DFT results

rearranged configuration of F-bearing a-Al2O3 after HF adsorption at 7.2 molecules/nm², reaction HF(g) → HF(surface, split or whole), periodic surface cell, 1.11 nm² in area; r2SCAN+rVV10 (remark: not checked against measurements; a rebuilt layer, which a real surface needn't reach; one patch of a glass that a learned potential made); average reaction energy from zero to this coverage -1.40 eV; coverage-averaged reaction energy, 5.4 nm⁻² → this coverage -1.23 eV
HfSiO4 (#141), point defect H_i, charge +1, C1 symmetry, local vibrational mode: the 3rd highest of 4, a bend or wag of H across its bond to O, in a phonon gap; r²SCAN (remark: its lab check passed, but had no case like this); harmonic isotopic shift on replacing ¹⁶O with ¹⁸O at a site 1.00 Å from the defect's H -4.4 cm⁻¹
hydroxylated monoclinic ZrO2(-111), with 4.5 bridging OH per nm², bis(tert-butylimido)bis(dimethylamido)molybdenum adsorbed, 1.33 nm² cell, gas at 10 Pa; transition-state theory on r2SCAN+rVV10 (remark: not checked against measurements; includes a rearrangement of the surface); log10(equilibrium coverage) of the molecularly adsorbed species at 250 °C, as a fraction of sites and with reactions neglected -0.5
gas-phase reaction AlCl2(NEt2) → AlCl2 + NEt2; a collision-limit estimate on CCSD(T)//PBE0-D3(BJ) (remark: not checked against measurements); upper limit of log10 k∞ (k∞ in s⁻¹) at 200 °C -23.5; upper limit of log10 k∞ (k∞ in s⁻¹) at 300 °C -15.9; upper limit of log10 k∞ (k∞ in s⁻¹) at 400 °C -10.6
MoO2(NH)Cl adsorbed on Mo/N-terminated β-Mo2N(001); rev-vdW-DF2 (remark: the program warned about an electronic state); q_ads (Bader) -1.76 e; ΔΦ_ads at an area of 1.08 nm² per adsorbate 0.38 eV; highest-frequency harmonic mode of the adsorbate 3400 cm⁻¹
2D heterojunction of monolayer WS2 and polar α-In2Se3-structured monolayer Ga2S3, 30°-twisted 2×2-on-√3×√3 heterostructure, misfit strain in the polar layer, its tetrahedral side in contact, its dipole directed toward WS2; rev-vdW-DF2 (remark: not checked against measurements); absolute VBM position (referenced to the vacuum above) -5.723 eV; E_CBM w.r.t. the vacuum above the top surface -4.107 eV
monoclinic HfO2 (P21/c), S on O's site next to a vacancy of O, charge +2, on the O site with 3 Hf at 2.04 to 2.14 Å, atom: S with 4 Hf at 2.43 to 2.71 Å and 6 O at 2.64 to 3.13 Å, part of the defect; HSE06 ΔSCF on r2SCAN geometries (remark: such values missed their lab check, which had only other elements); S 2p binding energy minus that of sulfur substituting for oxygen in charge state 0 1.02 eV
an isolated pair of neutral Al and Sb atoms, lowest electronic state found, relative to the separate atoms; scalar-relativistic r2SCAN (remark: not checked against measurements; the basis may hold a barely bound electron too tightly); interaction potential at an internuclear distance of 0.4 Å 2350.8 eV
low quartz (SiO2), point defect Cr_Si, total magnetic moment 3 μB for q = -1 and 4 μB for q = -2, metastable configuration at q = -2; HISS + one-dimensional multiphonon theory with HSE06 coupling (remark: other routes probably dominate; the repulsion is overstated; such values missed their lab check badly, and real capture can be far faster); electron-capture cross section of the -1 charge state at 300 K, direct multiphonon process 7.6e-24 cm²
zinc-blende GeSi (F-43m), Au on Ge's site; HSE (remark: spin-orbit coupling matters here, and is left out; less sure for a partly filled d or f shell); transition level ε(0/+) measured from the VBM 0.16 eV; transition level ε(0/+) measured down from the CBM 0.93 eV; transition level ε(-/0) measured from the VBM 0.48 eV; transition level ε(-/0) measured down from the CBM 0.61 eV
an N dangling bond (backed by two Si) near the interface of Si3N4 on Si(001), 4.2 Å into the amorphous Si3N4 from interface 2; HSE (remark: one site in one model; one charge is only metastable; the glass itself may hold the carrier; this method missed its lab check); energy of the 0/-1 charge transition level above the valence-band maximum of silicon -0.49 eV
amorphous In-Zn oxide (In:Zn = 1:1), O atom (bonded to 3 In and 1 Zn; 3.03 Å from the defect) at interstitial H (charge +1; as a hydroxyl; nearest metals Zn at 2.4 Å, In at 2.5 Å, Zn at 2.6 Å, In at 2.7 Å and Zn at 2.7 Å); r²SCAN (remark: not checked against measurements; a learned potential made the glass; includes a lasting rearrangement of the glass; without the cell's charged background, about 0.2 eV higher per unit of positive charge; with the core hole its sign may differ); initial-state ΔBE(O 1s) vs. the O mean in the defect-free film 0.20 eV; O 1s binding energy shift in the initial-state approximation, relative to the same atom without the defect -0.11 eV
N on O's site in amorphous InGaZnO4, at an O site originally bonded to Zn at 1.97 Å, Ga at 2.01 Å, In at 2.11 Å, In at 2.54 Å; HSE (remark: a learned potential made the glass; not checked against measurements, and a related check on crystals missed; one site in one model); energy of reaction of ½N2 with the oxygen vacancy of charge 0 to give a filled site of charge -1 (Fermi level at the bottom of the conduction band, negative if energetically favourable) 0.69 eV; energy of reaction of ½N2 with the oxygen vacancy of charge +2 to give a filled site of charge -1 (Fermi level at the bottom of the conduction band, negative if energetically favourable) 0.24 eV
tin–gold neutral-atom pair in isolation, lowest-energy state found, zero impact parameter, as a function of c.m. collision energy; scalar-relativistic r2SCAN (remark: not checked against measurements); r_min at 1 eV 1.966 angstrom; r_min at 3 eV 1.891 angstrom; r_min at 10 eV 1.735 angstrom; r_min at 30 eV 1.533 angstrom; r_min at 100 eV 1.270 angstrom; r_min at 300 eV 1.018 angstrom
a 2-atom Rh cluster on Ru(0001), with a full layer of H in fcc hollows, lowest form found, including any reaction with the surface; GGA-PBEsol (remark: the same calculation in r2SCAN+rVV10 missed its lab check; it reacts with the surface, and a lower structure may well be missing); binding energy per atom relative to isolated adatoms (positive = bound) 0.48 eV; formation energy per atom with respect to bulk metal 1.32 eV; average energy per atom needed to remove all atoms of the cluster from the surface to vacuum as free atoms 5.36 eV
alpha-Ga2O3 (R-3c), interstitial Ti, with the pure elements as reservoirs; HSE (remark: a lower state may be missing; the guest may have taken a host atom's site; a hybrid suits this metal reservoir poorly; not checked against measurements); ΔH_f (E_F = E_VBM + E_g/2) -3.64 eV; most stable charge state with the Fermi level at midgap 4 e; energy of formation for net charge +4 with the electron chemical potential at the VBM -12.92 eV
surface-bound N(CH3)2 on silicon-terminated CoSi2(111); optB88-vdW//rev-vdW-DF2 (remark: the same calculation in rev-vdW-DF2 missed its lab check); formation energy referenced to gas-phase CH4, NH3 and H2 0.92 eV
ruthenium interstitial in amorphous Y2Si2O7, in the -1 charge state, mean over the most stable site of each cell; r²SCAN (remark: this method missed its lab check; a learned potential made the glass); minimum interatomic distance to Ru 2.01 angstrom
SiH3SiH2 on Si-terminated C54 TiSi2(111) with preadsorbed N(CH3)2 (3.7 nm⁻²), slab area 1.36 × 10⁻¹⁴ cm² per cell; rev-vdW-DF2 (remark: this method missed its lab check on clean surfaces); formation energy with SiH4(g) and H2(g) as reference states -0.15 eV; coverage-induced change in adsorption energy from the clean surface (positive if weaker) 0.38 eV
the reaction Cu(hfac)(vtms)* → Cu(hfac)* + vtms* on Al-terminated θ-CuAl2(001) precovered with 5.5 CH3 per nm², 1.83 nm² cell, hfac: hexafluoroacetylacetonate, vtms: vinyltrimethylsilane, SiC5H12; optB88-vdW//rev-vdW-DF2 (remark: the same calculation in rev-vdW-DF2 missed its lab check on clean surfaces' barriers; the saddle has no imaginary mode on a rigid slab; the surface itself rearranges; the layer rearranges into a higher form than its reference, and a lower one may exist; further bonds break past the saddle); TS energy vs. gas-phase reactant -1.44 eV
I in place of one N atom in the top plane of the TiN(100) surface, I moves off-site on relaxation; BEEF-vdW on rescaled rev-vdW-DF2 geometries (remark: the same calculation in rev-vdW-DF2 missed its lab check on pure metals; run without spin, though it may be magnetic); substitution energy (I taken from gaseous HI minus ½ H2, N returned to gaseous NH3 minus 3/2 H2) -0.59 eV
N-decorated Σ7(321)/[-111] STGB in fcc-Rh, solute coverage 1.23 atoms/nm²; RPBE (remark: the same calculation in r2SCAN missed its lab check); strongest-binding-site segregation energy, relative to the most stable site in bulk Rh (negative if bound) -0.85 eV
clean Cu(111), O atom (in CO; bonded to C) of reacted Cr(CO)6 (split into C5CrO5 (on Cu) and CO (on Cu)), θ = 1.14 nm⁻²; r2SCAN ΔSCF on r2SCAN+rVV10 geometries (remark: its lab check passed, but had no case like this; other products may be lower); binding energy E_b of the oxygen 1s level with respect to the Fermi energy after calibration to one experimental line 532.68 eV
Σ89 (994)[1-10] symmetric tilt grain boundary in bcc Ta; GGA-PBEsol (remark: the same calculation in r2SCAN missed its lab check; may depend on the cell's size); grain boundary energy 1.425 J m⁻²
AbA AbA-stacked MoSe2 bilayer at 0° twist, under +4% biaxial strain, stacking listed bottom to top, anions in uppercase; HSE06-D3(BJ) on r2SCAN+rVV10 geometries (remark: not checked against measurements; sensitive to the layer spacing, which this method didn't relax); ΔE_tot w.r.t. AbA BcB stacking 152.52 meV per unit cell
the gas-phase reaction MoO2(iPr-amd)2 → MoO2(iPr-amd) + iPr-amd, iPr-amd: N,N'-diisopropylacetamidinato; a collision-limit estimate on r2SCAN-D4//PBE0-D3(BJ) (remark: not checked against measurements); upper limit of log10 k∞ (k∞ in s⁻¹) at 200 °C -7.8; upper limit of log10 k∞ (k∞ in s⁻¹) at 300 °C -2.5; upper limit of log10 k∞ (k∞ in s⁻¹) at 400 °C 1.2
a-InZnO (In:Zn = 1:3), O atom (bonded to 2 In and 2 Zn at 1.93 to 2.16 Å), pristine, quenched model 2; r2SCAN with semicore states (remark: such values missed their lab check; a learned potential made the glass); C_Q (e²qQ/h) of ¹⁷O -1.55 MHz
InN, point defect C_In; HSE; minimum C–N interatomic distance in charge state +1 1.41 angstrom; carbon displacement from the lattice site in the +1 charge state 0.69 angstrom
tin-doped GaAs (F-43m) with a dopant concentration of 8.1×10²⁰ atoms/cm³ (3.7% of the gallium replaced), neutral dopants in a periodic supercell, undoped r2SCAN lattice parameters, without SOC; LAK on r2SCAN geometries (remark: not checked against measurements); Fermi level relative to the conduction band minimum in the rigid-band model of the undoped host with the same number of electrons 0.620 eV; N(E_F) of the undoped host with rigid bands filled to the same electron concentration 5.5e+21 per eV per cm³
B3-type GaN with cation-site occupancies of 6.25% Zn and 2.08% Mo, no applied stress, one SQS realization with cell contents Ga44Zn3MoN48; r2SCAN+rVV10; mean atomic charge of Ga from Bader analysis 1.65 e; mean atomic charge of Zn from Bader analysis 1.10 e; mean atomic charge of Mo from Bader analysis 2.25 e; mean atomic charge of N from Bader analysis -1.63 e
gaseous SnMe3(dmp)⁺, doublet, rearranged, cation of: (3-dimethylaminopropyl)trimethyltin; ωB97X-D3(BJ); minimum interatomic separation between Sn and C 2.121 angstrom; Sn–N distance 2.236 angstrom
rocksalt Al0.75Sc0.25N co-doped with 4.17% Zn on the cation sublattice and 4.17% O on the anion sublattice, no applied stress, one SQS realization with cell contents Al34Sc12Zn2N46O2; DFT-LDA (remark: not checked against measurements); a lattice parameter 4.146 angstrom